Simulation summary

Within scalar-relativistic r²SCAN, an isolated neutral Br–Hf atom pair (energies in the center-of-mass system, classical scattering by the repulsive branch of the lowest state identified) (remark: not checked against measurements) is found to have a σm at 100 eV of 4.92 Å², a σm at 300 eV of 3.11 Å², a σm at 1000 eV of 1.73 Å² and a σm at 3000 eV of 0.969 Å².
an isolated neutral N–Mo atom pair (energies in the center-of-mass system, classical scattering by the repulsive branch of the lowest state identified) was studied in scalar-relativistic LDA (remark: not checked against measurements), where its σm at 100 eV equals 2.40 Å², its σm at 300 eV equals 1.50 Å², its σm at 1000 eV equals 0.737 Å² and its σm at 3000 eV equals 0.328 Å².
Within scalar-relativistic LDA, an isolated neutral As–Ta atom pair (energies in the center-of-mass system, classical scattering by the repulsive branch of the lowest state identified) (remark: not checked against measurements) is found to have a σm at 100 eV of 4.61 Å², a σm at 300 eV of 2.97 Å², a σm at 1000 eV of 1.68 Å² and a σm at 3000 eV of 0.945 Å².
an isolated neutral Mn–Ag atom pair (energies in the center-of-mass system, classical scattering by the repulsive branch of the lowest state identified) was studied in scalar-relativistic PBE0 (remark: not checked against measurements), where its σm at 100 eV equals 4.12 Å², its σm at 300 eV equals 2.51 Å², its σm at 1000 eV equals 1.39 Å² and its σm at 3000 eV equals 0.743 Å².
an isolated neutral C–Au atom pair (energies in the center-of-mass system, classical scattering by the repulsive branch of the lowest state identified) was studied in scalar-relativistic LDA (remark: not checked against measurements), where its σm at 100 eV equals 2.66 Å², its σm at 300 eV equals 1.64 Å², its σm at 1000 eV equals 0.837 Å² and its σm at 3000 eV equals 0.391 Å².
an isolated pair of neutral Ti and Mn atoms (lowest electronic state found, classical scattering by the repulsive part of the potential, by centre-of-mass energy) was studied in scalar-relativistic LDA (remark: not checked against measurements), where its σm at 100 eV equals 2.73 Å², its σm at 300 eV equals 1.75 Å², its σm at 1000 eV equals 0.980 Å² and its σm at 3000 eV equals 0.486 Å².
an isolated pair of neutral He and Ni atoms (lowest electronic state found, classical scattering by the repulsive part of the potential, by centre-of-mass energy) was studied in scalar-relativistic LDA (remark: not checked against measurements), where its σm at 100 eV equals 1.10 Å², its σm at 300 eV equals 0.545 Å², its σm at 1000 eV equals 0.222 Å² and its σm at 3000 eV equals 0.0792 Å².
an isolated neutral B–C atom pair (energies in the center-of-mass system, classical scattering by the repulsive branch of the lowest state identified) was studied in scalar-relativistic CCSD(T) (remark: not checked against measurements; less sure, as one determinant describes the pair poorly), where its σm at 100 eV equals 1.06 Å², its σm at 300 eV equals 0.451 Å², its σm at 1000 eV equals 0.156 Å² and its σm at 3000 eV equals 0.0470 Å².
an isolated neutral H–Cs atom pair (energies in the center-of-mass system, classical scattering by the repulsive branch of the lowest state identified) was studied in scalar-relativistic ωB97M-V (remark: not checked against measurements), where its σm at 100 eV equals 1.40 Å², its σm at 300 eV equals 0.620 Å², its σm at 1000 eV equals 0.221 Å² and its σm at 3000 eV equals 0.0715 Å².
Within scalar-relativistic CCSD(T), an isolated pair of neutral C and Ru atoms (lowest electronic state found, classical scattering by the repulsive part of the potential, by centre-of-mass energy) (remark: not checked against measurements) is found to have a σm at 100 eV of 2.30 Å², a σm at 300 eV of 1.43 Å², a σm at 1000 eV of 0.686 Å² and a σm at 3000 eV of 0.302 Å².
Within scalar-relativistic Hartree-Fock, an isolated neutral Be–Pt atom pair (energies in the center-of-mass system, classical scattering by the repulsive branch of the lowest state identified) (remark: not checked against measurements) is found to have a σm at 100 eV of 2.44 Å², a σm at 300 eV of 1.38 Å², a σm at 1000 eV of 0.645 Å² and a σm at 3000 eV of 0.286 Å².
an isolated neutral Li–Te atom pair (energies in the center-of-mass system, classical scattering by the repulsive branch of the lowest state identified) was studied in scalar-relativistic r²SCAN (remark: not checked against measurements), where its σm at 100 eV equals 2.27 Å², its σm at 300 eV equals 1.20 Å², its σm at 1000 eV equals 0.502 Å² and its σm at 3000 eV equals 0.200 Å².
Within scalar-relativistic r²SCAN, an isolated pair of neutral Mn and Nb atoms (lowest electronic state found, classical scattering by the repulsive part of the potential, by centre-of-mass energy) (remark: not checked against measurements) is found to have a σm at 100 eV of 3.49 Å², a σm at 300 eV of 2.31 Å², a σm at 1000 eV of 1.34 Å² and a σm at 3000 eV of 0.695 Å².
Within scalar-relativistic ωB97M-V, an isolated neutral Xe–La atom pair (energies in the center-of-mass system, classical scattering by the repulsive branch of the lowest state identified) (remark: not checked against measurements) is found to have a σm at 100 eV of 6.92 Å², a σm at 300 eV of 4.13 Å², a σm at 1000 eV of 2.19 Å² and a σm at 3000 eV of 1.15 Å².
an isolated neutral Rb–Ta atom pair (energies in the center-of-mass system, classical scattering by the repulsive branch of the lowest state identified) was studied in scalar-relativistic ωB97M-V (remark: not checked against measurements), where its σm at 100 eV equals 5.15 Å², its σm at 300 eV equals 3.25 Å², its σm at 1000 eV equals 1.81 Å² and its σm at 3000 eV equals 1.00 Å².
Within scalar-relativistic ωB97M-V, an isolated pair of neutral V and La atoms (lowest electronic state found, classical scattering by the repulsive part of the potential, by centre-of-mass energy) (remark: not checked against measurements) is found to have a σm at 100 eV of 4.33 Å², a σm at 300 eV of 2.74 Å², a σm at 1000 eV of 1.47 Å² and a σm at 3000 eV of 0.773 Å².